Simulation summary

Formula	Space group	Case	Functional	Remark	Surface energy [J/m2]
NaAu4In2	I4/mcm	(301) surface	r²SCAN	-	0.68
(101) Ag2MnSiS4 surface	I-4	-	r²SCAN	may be polar	0.49
(100) zircon-type ThSiO4 surface	-	-	r²SCAN	-	0.91
Ca2In2O5	Pnma	(100) surface	r²SCAN	-	1.37
GeS2	Fdd2	(110) surface	r²SCAN	-	0.31
(01-18) BiSbTe2S surface	R3m	-	r2SCAN+rVV10	-	0.36
(102) SnGe3 surface	P-4m2	-	r²SCAN	-	0.94
Zr2Fe3Si	P63/mmc	(20-23) surface	r²SCAN	-	2.43
(20-1) Zr2TiN2 surface	C2/m	-	r²SCAN	-	1.70
(001) BaSr2Zn4 surface	Immm	-	r²SCAN	-	0.37
(001) AgCd2InS4 surface	Cm	a different cut	r²SCAN	may be polar	0.51
(11-21) TaGeSi surface	P3212	-	r²SCAN	-	1.72
(001) Cu2MgSiS4 surface	I-42m	-	r2SCAN+rVV10	-	0.59
(010) CsDyCdTe3 surface	Cmcm	-	r²SCAN	may be polar	0.55
BaGe2P2	P42mc	(100) surface	r2SCAN+rVV10	-	0.83
(100) MnNiSi2 surface	P21	-	r²SCAN	-	1.67
(32-51) W6Mo surface	R-3	-	r²SCAN	-	3.72
(02-21) SrBiFeTiO6 surface	R3	-	r²SCAN	-	1.10
(11-1) Hf3ZrO surface	P-1	-	r²SCAN	-	2.13
(010) BaPd surface	Cmcm	-	r²SCAN	-	0.33
(210) WSi surface	P213	-	r²SCAN	-	2.57
(010) In10SnS14 surface	Pm	-	r²SCAN	-	0.66
(010) Mg3TeSe2 surface	Immm	-	r2SCAN+rVV10	-	0.54
(111) Sr3GeO5 surface	I4/mcm	-	r²SCAN	-	1.05